Computed values

## c-silicon, Cr interstitial defect next to substitutional C, charge 0, spin 2, about Cs symmetry, nucleus: Si with 1 C at 1.91 Å and 3 Si at 2.37 to 2.42 Å, 3.8 Å from the atom with the most spin
HSE06 results
net spin on the atom (in its Voronoi cell): 0.017 electrons
net s spin on the atom (in its PAW sphere): 0.003 electrons
net p spin on the atom (in its PAW sphere): 0.004 electrons
net d spin on the atom (in its PAW sphere): 0.001 electrons